DFT results

Calculations on MgHgO2 [R-3m] with r2SCAN+rVV10 yield a volume of 13.1 Å³ per atom.
With r2SCAN+rVV10, we obtain for LaYTe4S2 [Amm2] a bulk modulus of 50 GPa.
With r2SCAN+rVV10, we obtain for Sn7Te3S10Cl8 [P1] a density of 3.77 g/cm³, an energy above competing phases of 32 meV/atom and a cohesive energy of 3.28 eV/atom.
With r2SCAN, we obtain for the (001) surface plane of orthorhombic KCaAu$_{10}$ [Pmmm, no. 47] (differently terminated) a surface energy of 0.74 J/m².
With DD-RSH-CAM, we obtain for monoclinic B$_{2}$O$_{3}$ [Cc, no. 9] a computed excess of the least direct gap over the band gap by DD-RSH-CAM of 0.07 eV.
Calculations on Ba2Ta2O7 [Cmcm] with a symmetry test for piezoelectricity yield a largest harvesting figure e31,f²/ε of 0.0 GPa, a hydrostatic piezoelectric coefficient of 0.0 pC/N, a largest piezoelectric shear coefficient of 0.0 pC/N and a largest coupling of a shear thickness vibration of 0.0 %.
With r2SCAN, we obtain for tetragonal V$_{2}$FeNiGe$_{2}$ [P$\bar{4}$m2, no. 115] (temperature: 300) a lattice thermal conductivity along c at 300 K by the Boltzmann equation in r2SCAN of 21.62 W/(m K) and a rise in the lattice thermal conductivity in r2SCAN at 300 K with one isotope of each element of 6.7 %.
Calculations on orthorhombic LaScTe$_{3}$ [Pnma, no. 62] with r2SCAN yield a formation energy of -1.67 eV per atom.